Computed values

Task: estimate the DFT (PBEsol) result for K3Na6SbAs2O12 (space group I222) (remark: doubtful).
Answer: hole effective mass mh* harmonically averaged over directions 7.274 m₀

Task: estimate the LDA+U result for Ca2Cu2ZnO2S2 (space group I4/mmm).
Answer: cell volume per atom 13.2 Å^3/atom

Task: estimate the DFT (r2SCAN) result for Li2CdGeTe4 (space group I-42m).
Answer: hole effective mass mh* harmonically averaged over directions 0.369 m₀

Q: What does DFT (PBEsol) give for ScTi2FeO6 (space group R3)?
A: The cell volume per atom is 10.5 Å^3/atom.

Task: estimate the MACE-MPA-0 (machine-learned potential) result for Na2TaVS4 (space group P-6).
Answer: compression modulus 61 GPa

Task: estimate the DFT (r2SCAN) result for NaLi2CrF6 (space group R-3) (on the lattice of NaLi2MoF6).
Answer: average distance from each atom to its closest neighbor 1.969 Å and avg. NN distance at the Cr site (6 neighbors) 1.929 Å

Task: estimate the r2SCAN+D3(BJ) result for C8H12P4 (space group P-1).
Answer: average electron effective mass 1.85 m₀

Task: estimate the DFT (PBEsol) result for Mn2RuZnC (space group P4/mmm) (remark: not the ground state).
Answer: elastic tensor component C33 527.5 GPa, elastic tensor component C44 89.60 GPa, maximum spin magnetic moment on a single atom 1.918 μ_B, MAE (positive for easy axis) 0.205 meV atom⁻¹, MAE density (easy axis if positive) 2.869 MJ/m³ and mL (most magnetic element) 0.084 μ_B